[DFT (r2SCAN)] PtFe4 (space group R-3m): volume = 13 Å³ per atom